Calculated properties

Zr3Rh2PdAl3 in P-62m by HSEsol => volume 16.9 Å³/atom
zincblende MgSe, -0.75% (110) biaxial strain by WC => volume 26.0 Å³/atom
HfCuRhIn in F-43m by PBEsol => volume 16.2 Å³/atom
TaMoNiAl in F-43m by r²SCAN => volume 14.7 Å³/atom
GaAl2P2As in P3m1, at p = 0.5 GPa by PET-OMat-S (machine-learned potential) => volume 21.6 Å³/atom
Ta4Pt in R-3m by PET-OMat-S (machine-learned potential) => volume 17.6 Å³/atom
Ca2Ag2Al in Immm by SevenNet-0 (machine-learned potential) => volume 24.5 Å³/atom
SrMg5 in P6/mmm by r²SCAN => volume 27.9 Å³/atom
ordered GaP0.2As0.8 in I-4m2, +0.8% (001) biaxial strain by r²SCAN => volume 22.4 Å³/atom
β-Al2TiO5 in Cmcm, -1% uniaxial strain along [001] by vdW-DF3-opt2 => volume 10.3 Å³/atom
ordered Cd0.25Zn0.75Se0.75Te0.25 in Pmm2, +2.4% [010] uniaxial strain by HSE06 => volume 26.2 Å³/atom
Cs2PdH4 in P42/mnm by MACE-MPA-0 (machine-learned potential) => volume 24.7 Å³/atom
Y2Mn2FeCoGe4 in C222 by r²SCAN => volume 17.1 Å³/atom
ordered In0.75Al0.25As in I-42m by HSE06 => volume 26.9 Å³/atom
ordered ZnS0.75Te0.25 in P3m1 by Stillinger-Weber (force field) => volume 22.2 Å³/atom
ordered Hf0.25Zr0.5Ti0.25N in Pmmm by SevenNet-0 (machine-learned potential) => volume 11.6 Å³/atom
InAlGaP2Sb in Cm by r²SCAN => volume 24.9 Å³/atom
HfTiCu in P4/nmm by r²SCAN => volume 16.8 Å³/atom
Fr2Ag3Cl5 in C2/m by PET-MAD-S 1.6 (machine-learned potential) => volume 29.6 Å³/atom
Mg3GeTe4 in I-42m by WC => volume 34.2 Å³/atom
Cu2GeS3 in Imm2, -1.2% [001] uniaxial strain by LDA => volume 17.4 Å³/atom
chalcopyrite MgSiAs2, at p = 1 GPa by r2SCAN+D3(BJ)-ATM => volume 22.8 Å³/atom
Gd3RbK2S6 in C2/m by r²SCAN => volume 27.1 Å³/atom
BaPdGa3 in I4mm by TM => volume 21.2 Å³/atom
FeVF6 in Fm-3m by PBEsol (remark: not the ground state) => volume 14.2 Å³/atom
SnCd3S2Se2 in R3m by r²SCAN => volume 22.6 Å³/atom
Cd3ZnTe4 in Amm2, +3% uniaxial strain along [100] by PBE0-1/3 => volume 33.7 Å³/atom
ordered Ba0.5Sr0.5LaZn2Si2 in C2/m by PBEsol => volume 23.1 Å³/atom
Ta2TiNi6Al3 in Immm by r²SCAN => volume 12.9 Å³/atom
TiSnTe4 in P3m1, +0.75% (0001) biaxial strain by r2SCAN+rVV10 => volume 30.6 Å³/atom
ordered La2GaAl2Sn0.5Ge0.5 in Imm2 by HSE06 => volume 24.8 Å³/atom
ZrAgAu4 in F-43m by HSE06 => volume 18.8 Å³/atom